{"formula": "Ru(0001) surface with a (2×2) overlayer of O in hcp hollows at 0.25 ML coverage", "case": "band of the symmetric C-H stretch of CH3 bonded to Pt (2 modes per cell) at the reacting site after the step Pt(MeCp)Me3 → Pt(MeCp)Me2* + Me*, A_cell = 1.0 nm²", "xc": "r²SCAN+rVV10", "remark": "such values missed their lab check in r2SCAN+rVV10; the product may have lower forms", "harmonic wavenumber of the band's lowest mode [cm-1]": 2993, "harmonic wavenumber of the band's highest mode [cm-1]": 3002}
{"formula": "TaN(0001) (θ phase), NH-terminated with every next-layer N site filled by NH", "case": "reaction N-H* + MoO2Cl2 → N-MoO2Cl* + HCl (first ligand exchange), lateral cell area of 0.89 nm²", "xc": "r²SCAN+rVV10", "remark": "not checked against measurements; a structure isn't fully relaxed; its electronic state is in doubt", "adsorption energy before reaction (negative if bound) [eV]": -0.98, "reaction energy (from the separated reactants to the adsorbed products, before desorption) [eV]": -1.62, "desorption energy of the gaseous product [eV]": 0.53}
{"formula": "As–As bonded As dangling bond with two further Ga back-bonds, close to the Al2O3-on-As-terminated GaAs(001) interface", "case": "1.2 Å into the GaAs from interface 1, the upper As-terminated (001) face of GaAs against Al2O3, total charge 0, reaction: As• + HF → As-F + H", "xc": "RPBE", "remark": "one path at one site in one model; the released atom ends up bonded, not free; an end point may not be fully relaxed; more than one step, with one saddle converged; not checked against measurements", "reverse barrier [eV]": 0.95}
{"formula": "Ti2CN", "sg": "I41/amd", "case": "O trapped at a vacancy of Ti", "xc": "r²SCAN", "remark": "not checked against measurements; the lowest interstitial has a host atom off its site, which may take a high barrier to reach; in the undisturbed crystal it would dissolve less, bind to vacancies much more strongly and perhaps move faster", "log10 of the vacancies per host atom needed to trap half of the O (100 °C)": -55.8, "log10 of the vacancies per host atom needed to trap half of the O (400 °C)": -30.9, "log10 of the vacancies per host atom needed to trap half of the O (800 °C)": -19.4}
{"formula": "zincblende ZnS", "case": "P at the Zn position", "xc": "DD-RSH-CAM", "transition level above valence band (+3/+1) [eV]": 1.35, "transition level below conduction band (+3/+1) [eV]": 2.75, "transition level above valence band (+1/0) [eV]": 2.37, "transition level below conduction band (+1/0) [eV]": 1.73, "transition level above valence band (0/-1) [eV]": 3.09, "transition level below conduction band (0/-1) [eV]": 1.00, "observed": "ZnS (phase not stated): defect level above the valence band = 550 meV (for P, acceptor)"}
{"formula": "calcium fluoride CaF₂", "sg": "Fm-3m", "case": "defect pair of Mg at the Ca position and a Ca vacancy, in the lowest-lying minimum on its diffusion path", "xc": "HSE06", "remark": "not checked against measurements", "lowest principal value of the elastic dipole (positive if it expands the crystal) (charge -2, Fermi level at the valence band top) [eV]": 4.1, "middle principal value of the elastic dipole (positive if it expands the crystal) (charge -2, Fermi level at the valence band top) [eV]": 5.9, "highest principal value of the elastic dipole (positive if it expands the crystal) (charge -2, Fermi level at the valence band top) [eV]": 7.7}
{"formula": "a-GaZnO (Ga:Zn = 2:1)", "case": "Zn atom (with a share of the trapped electrons; neighbours O at 2.10, 2.12 and 2.14 Å; nearest metal Ga at 2.43 Å; 4.0 Å from the defect) at interstitial H (charge -1; as a hydroxyl; nearest metals Ga at 2.4 Å, Zn at 2.7 Å, Ga at 2.8 Å, Ga at 3.0 Å and Ga at 3.0 Å)", "xc": "LAK on r²SCAN geometries", "remark": "such values missed their lab check; a learned potential made the glass; metals trap two of the electrons", "quadrupole coupling C_Q of ⁶⁷Zn [MHz]": -18.9, "field-gradient asymmetry η": 0.83}
{"formula": "rutile GeO₂", "case": "Rh at the Ge position, overall spin moment 2 μB when the defect charge is +1, 1 μB when it is 0", "xc": "r²SCAN", "remark": "such barriers missed their lab check, and real ones can be far lower", "classical capture barrier from the configuration-coordinate curves (electron capture at charge +1) [eV]": 1.03, "Marcus capture barrier (electron capture at charge +1) [eV]": 1.14, "classical capture barrier from the configuration-coordinate curves (hole capture at charge 0) [eV]": 0.05, "Marcus capture barrier (hole capture at charge 0) [eV]": 0.05}
{"formula": "α-Al2O3", "sg": "R-3c", "case": "Mg on Al's site next to Mg on Al's site, charge +1, spin 3/2, about C1 symmetry, nucleus: Mg with 6 O at 1.90 to 2.28 Å, part of the defect, 2.01 Å from the atom with the most spin", "xc": "HSE06", "remark": "the ground state is unsure; the isotropic part lacks core polarization", "principal ²⁵Mg hyperfine value (smallest in size) [MHz]": 1.34, "principal ²⁵Mg hyperfine value (middle in size) [MHz]": 1.45, "principal ²⁵Mg hyperfine value (largest in size) [MHz]": 1.84}
{"formula": "reaction HfCpCl3* → Hf(cyclo[CCHCHCHCH])Cl3* + H* on Hf/N-terminated HfN(100)", "xc": "harmonic transition-state theory on RPBE//rev-vdW-DF2", "log10 of the forward rate constant in s⁻¹ (200 °C)": 2.5, "log10 of the forward rate constant in s⁻¹ (300 °C)": 4.2, "log10 of the forward rate constant in s⁻¹ (400 °C)": 5.5, "log10 of the backward rate constant in s⁻¹ (300 °C, per site at unit coverages)": -2.2, "log10 of the reaction probability per collision from the gas (300 °C)": -2.8}
{"formula": "bare GaN(10-10)", "case": "reaction AlMe3 → AlMe2* + Me* (dissociative adsorption), 0.99 nm² cell", "xc": "r²SCAN+rVV10", "length of the new Al-N bond in the product [Å]": 1.86, "length of the new C-Ga bond in the product [Å]": 2.00}
{"formula": "an extra Ir atom in amorphous Sc2O3", "case": "Fermi level at mid-gap", "xc": "DD-PBE0 on r²SCAN geometries", "remark": "not checked against measurements; a learned potential made the glass", "most stable charge state [e]": 1}
{"formula": "aluminum arsenide AlAs", "case": "Cr at the Al position, q = -1, S = 4/2, without phonon–carrier scattering, n_def = 1×10²⁰ cm⁻³", "xc": "HSE06 (partly with r²SCAN force constants) + T-matrix and Boltzmann transport", "remark": "the same calculation in r2SCAN missed its lab check on dopants that give free carriers; the defect's scattering is probably a little low; leaves out scattering by the defect's spin or reorientation; from a small supercell, whose images affect the defect strongly; the force constants are rough", "reduction of the lattice thermal conductivity at 300 K [%]": 77, "added thermal resistivity at 300 K [m K/kW]": 34}
{"formula": "Rh(CH₂CHCH₂)(CO)* on Rh(100)", "xc": "rev-vdW-DF2", "C-O bond length within the adsorbate [Å]": 1.18}
{"formula": "a-SiO₂ on rutile-phase SnO₂(101)", "case": "Si atom (bonded to 4 O at 1.60 to 1.64 Å; 5.9 Å into the amorphous SiO2 from the interface) in a stack", "xc": "HSE06 ΔSCF", "remark": "atoms' shifts narrowly missed their lab check; one small model of the interface; the frozen core made Si's shifts 12% too large in test molecules", "core-level Si 2p binding-energy shift (relative to the mean line inside the amorphous SiO2) [eV]": 0.01}
{"formula": "rhombohedral LaAlO3", "sg": "R-3c", "case": "Si on Al's site next to interstitial H, charge 0, C1 symmetry, local vibrational mode: the 3rd highest of 3", "xc": "RPBE at r²SCAN's lattice", "remark": "may depend on the cell's size and k-points", "harmonic wavenumber [cm-1]": 1222}
{"formula": "aqueous conversion of [Zr(C4H4O5)(OH)2(H2O)2] (distorted pentagonal bipyramidal, singlet, ligand bound by 1 alcohol OH and 2 carboxyl O, protonated at coordinated alcohol O) to [Zr(C4H4O5)(OH)2(H2O)] (octahedral, singlet, ligand bound by 1 alcohol OH and 2 carboxyl O, protonated at coordinated alcohol O)", "case": "balanced by liquid water; ligand, in any protonation state: L-malate", "xc": "PBE0-D3(BJ)/SMD//B3LYP-D4 with no outer waters", "remark": "not checked against measurements", "standard Gibbs energy change at 25 °C [kJ/mol]": -5.6}
{"formula": "gaseous ZnEt(tBu)", "case": "name: (tert-butyl)(ethyl)zinc", "xc": "binary-encounter-Bethe (BEB) theory on Hartree-Fock orbitals with an ωB97M-V threshold", "remark": "this method missed its lab check", "peak total electron-impact ionization cross section [Å²]": 19.4}
{"formula": "gaseous S(OH)(OtBu)", "case": "name: (tert-butoxo)(hydroxo)sulfur", "xc": "ωB97M-V without VV10//ωB97X-D3(BJ)", "remark": "not checked against measurements", "mean static electronic polarizability [Å³]": 12.1}
{"formula": "otherwise bare AlSb(110)", "case": "reaction CH3* + H* → CH4(g) (recombinative desorption) at two bonded surface atoms (Al-CH3 and Sb-H), lateral cell area of 1.61 nm²", "xc": "rev-vdW-DF2//r²SCAN+rVV10", "remark": "r2SCAN+rVV10 missed its lab check on barriers", "activation barrier [eV]": 1.14, "reverse barrier (from the adsorbed products) [eV]": 1.47}
{"formula": "interstitial hydrogen near the interface between amorphous HfO₂ and the underlying amorphous SiO₂", "case": "amorphous HfO₂ layer, 4.0 Å away from interface 1, bonded to 1 oxygen when the charge is +2 and to 3 hafnium when it is -1", "xc": "HSE06", "remark": "one site in one model; this method missed its lab check", "isotropic O-17 hyperfine coupling of the atom with the most spin (charge state +2) [MHz]": -49.2}
{"formula": "metal–insulator–metal stack of o-Hf₀.₅Zr₀.₅O₂ and two W(001) contacts, enriched in oxygen by 6.0 atoms per nm²", "case": "W atom (bonded to 2 O at 2.08 to 2.11 Å and 8 W at 2.74 to 3.40 Å; 2.4 Å from the defect's centre; in the electrode's outer plane that the polarization points towards) at an O vacancy (2.1 Å into the orthorhombic Hf0.5Zr0.5O2 from the electrode's outer plane that the polarization points towards) in a stack", "xc": "LAK ΔSCF on r²SCAN geometries", "remark": "atoms' shifts narrowly missed their lab check; one small model of the interface; the stack has a lower, rebuilt form", "core-level W 4f7/2 binding energy (from the Fermi level, calibrated to one measured line) [eV]": 31.44, "core-level W 4f binding-energy shift (relative to the mean line inside the electrode without the defect) [eV]": 0.40}
{"formula": "4H-SiC", "sg": "P6₃mc", "case": "defect pair of Al at the Si position and F at the C position, 4H phase, charge state 0, on the C site coordinated by 4 Si at 1.89 Å and the Si site coordinated by 4 C at 1.89 to 1.90 Å", "xc": "r²SCAN", "remark": "such values missed their lab check", "initial-state C 1s binding-energy shift from the perfect crystal (mean over 2 atoms 3.2 Å from the defect's centre) [eV]": 0.39, "initial-state Si 2p binding-energy shift from the perfect crystal (mean over 2 atoms 3.6 Å from the defect's centre) [eV]": -0.15, "initial-state Si 2p binding-energy shift from the perfect crystal (one atom 3.8 Å from the defect's centre) [eV]": -0.07, "initial-state C 1s binding-energy shift from the perfect crystal (one atom 3.9 Å from the defect's centre) [eV]": 0.46, "initial-state Si 2p binding-energy shift from the perfect crystal (one atom 5.4 Å from the defect's centre) [eV]": 0.25}
{"formula": "amorphous phase of La₂Si₂O₇", "case": "reaction Si-O + NH3 → Si-NH2 + H-O of one molecule with one Si-O bond, single site picked for low TS energy, d(Si–O) = 1.63 Å, attacked Si coordination 4 O, leaving O coordination 1 Si + 2 La, angles to the bond at that O = 100°, 130°", "xc": "transition-state theory on r²SCAN+rVV10", "remark": "not checked against measurements; a learned potential made the glass; other bonds change too; the search is unsure in glasses with a metal; the highest of 3 saddles; rough, as the saddle's unstable mode wasn't resolved; includes a lasting rearrangement of the glass; no tunnelling or back reaction", "log10 of the rate per bond in s⁻¹ (in equilibrium with the gas at 1 bar, 400 °C)": 1.6, "log10 of the rate per bond in s⁻¹ (in equilibrium with the gas at 1 bar, 900 °C)": 3.2}